Cu$_{2}$S$_{2}$Sn (space group Pm) by r2SCAN -> ΔH$_{f}$ -0.25 eV atom⁻¹
Bi$_{2}$RuZr$_{4}$ (space group I4/mcm) by r2SCAN -> ΔH$_{f}$ -0.48 eV atom⁻¹
Au$_{6}$GeSn$_{2}$ (space group C2/m) by r2SCAN -> ΔH$_{f}$ 0.05 eV atom⁻¹
Co$_{4}$Ir$_{2}$NiRh (space group P4/mmm) by r2SCAN -> ΔH$_{f}$ 0.04 eV atom⁻¹
C$_{8}$H$_{7}$N$_{3}$O (space group P2$_{1}$/c) by r²SCAN+rVV10 -> ΔH$_{f}$ -0.08 eV atom⁻¹
HgO$_{5}$PTl (space group C2/c) by r2SCAN -> ΔH$_{f}$ -1.43 eV atom⁻¹
Sc4Ni3Ru (space group P4/mmm) by r2SCAN -> ΔH$_{f}$ -0.52 eV atom⁻¹
K$_{2}$O$_{12}$Os$_{3}$Pu (space group C2) by r2SCAN -> ΔH$_{f}$ -1.67 eV atom⁻¹
Ca2Zn3Si (space group Fmmm) by r2SCAN -> ΔH$_{f}$ -0.38 eV atom⁻¹
C$_{24}$H$_{36}$N$_{2}$NiO$_{8}$ (space group P1) by r²SCAN+rVV10 -> ΔH$_{f}$ -0.33 eV atom⁻¹
InMgY$_{2}$ (space group P4/mmm) by r2SCAN -> ΔH$_{f}$ -0.40 eV atom⁻¹
KAgF$_{3}$ (potassium silver trifluoride) (space group Pnma) by r2SCAN -> ΔH$_{f}$ -2.05 eV atom⁻¹
Cs3HBr2 (space group P-3m1) by r²SCAN+rVV10 -> ΔH$_{f}$ -1.43 eV atom⁻¹
CoCuSn$_{2}$Zr$_{2}$ (space group P3m1) by r2SCAN -> ΔH$_{f}$ -0.47 eV atom⁻¹
La6Ag2Au (space group P-3m1) by r2SCAN -> ΔH$_{f}$ -0.27 eV atom⁻¹
Cs$_{2}$CuKRb$_{2}$Sb$_{2}$ (space group R$\bar{3}$m) by r²SCAN+rVV10 -> ΔH$_{f}$ -0.48 eV atom⁻¹
CrCsP$_{2}$S$_{4}$Se$_{3}$ (space group C2) by r²SCAN+rVV10 -> ΔH$_{f}$ -0.66 eV atom⁻¹
In$_{3}$La$_{3}$Pd$_{2}$Pt (space group P$\bar{6}$2m) by r2SCAN -> ΔH$_{f}$ -0.94 eV atom⁻¹
Sr5Mg18Si13 (space group P-62m) by r2SCAN -> ΔH$_{f}$ -0.33 eV atom⁻¹
BMnNa$_{3}$O$_{7}$P (space group P2$_{1}$/m) by r²SCAN+U -> ΔH$_{f}$ -2.41 eV atom⁻¹
Hf$_{2}$O$_{5}$Se$_{2}$Y$_{2}$ (space group I4/mmm) by r2SCAN -> ΔH$_{f}$ -3.32 eV atom⁻¹
GaN$_{2}$PZr$_{4}$ (space group P$\bar{6}$m2) by r2SCAN -> ΔH$_{f}$ -1.45 eV atom⁻¹
Al$_{3}$CaSi (space group I4mm) by r2SCAN -> ΔH$_{f}$ -0.22 eV atom⁻¹
Al$_{2}$CoCu$_{3}$Hf$_{2}$ (space group P3m1) by r2SCAN -> ΔH$_{f}$ -0.37 eV atom⁻¹